Simulation summary

r²SCAN gives F on O's site next to Y on Hf's site in HfO2 (Pca21) a lowest energy found at a separation of 4.8 Å relative to the nearest-neighbor pair (charge state 0) of 0.23 eV and a lowest energy found at a separation of 4.94 Å relative to the nearest-neighbor pair (charge state 0) of 0.25 eV.

r²SCAN gives Be on Ga's site next to a vacancy of Ga in wurtzite GaN (P63mc) (remark: Be_Ga–v_Ga(-4) may not be converged; Be_Ga–v_Ga can rearrange into a lower defect) a lowest energy found at a separation of 4.5 Å relative to the nearest-neighbor pair (charge state -4) of -0.43 eV.